formula, space group, case, method, remark, result
tetragonal Nb2VO6, P42/mnm, "neutral oxygen vacancy (site 1 of 2), 36-atom supercell", PBEsol, not the ground state, N(E) within ~0.4 eV of EF 0.534 states/eV per atom; spin polarization ratio near the Fermi energy 28.49 %; total spin magnetic moment of the cell 10.37 μB; maximum atom-resolved spin moment 1.544 μB
CaMgZn2Al, I-4m2, "neutral Al vacancy, 25-atom cell", PBEsol, -, N(E) within ~0.4 eV of EF 0.492 states/eV per atom
cubic CuCoCr4S8, F-43m, "neutral chromium vacancy, 28-atom supercell", HSE06, -, N(E) within ~0.4 eV of EF 0.174 states/eV per atom; spin polarization ratio near the Fermi energy 81.78 %; total spin magnetic moment of the cell 22 μB; maximum atom-resolved spin moment 2.981 μB
orthorhombic SrIr2GaSn, Cmme, "antimony substitutional on tin, 1/6 substitution", vdW-DF, -, N(E) within ~0.4 eV of EF 0.445 states/eV per atom
hP12-WB2, P63/mmc, "yttrium substitutional on tungsten, x_Y = 25%", PBEsol+SOC, -, N(E) within ~0.4 eV of EF 0.267 states/eV per atom
MnAl12, Im-3, -, vdW-DF-cx, -, N(E) within ~0.4 eV of EF 0.294 states/eV per atom
IrPd3, I4/mmm, "neutral O interstitial, 32-atom cell", SG4, -, N(E) within ~0.4 eV of EF 1.383 states/eV per atom
rhombohedral Mg2IrAl3, R-3m, "manganese substitutional on iridium, 1/8 substitution", MS-B86bl, -, N(E) within ~0.4 eV of EF 0.367 states/eV per atom; spin polarization ratio near the Fermi energy -1.72 %; total spin magnetic moment of the cell 2.79 μB; maximum atom-resolved spin moment 2.993 μB
orthorhombic NbPt2, Immm, "antimony substitutional on platinum, 1/18 substitution", r2SCAN, -, N(E) within ~0.4 eV of EF 0.492 states/eV per atom
tetragonal YbRu2P2, I4/mmm, -, r2SCAN, "doubtful: the average over energy may be far from the value at the Fermi level itself, and can even change the other way", N(E) within ~0.4 eV of EF 1.695 states/eV per atom
tetragonal ZrTi2Mo, P4/mmm, -, AM05, -, N(E) within ~0.4 eV of EF 1.470 states/eV per atom
cubic LaCo2, Fd-3m, "iron substitutional on cobalt, 1/16 substitution", r2SCAN, doubtful, N(E) within ~0.4 eV of EF 0.798 states/eV per atom; spin polarization ratio near the Fermi energy -42.04 %; total spin magnetic moment of the cell 12.68 μB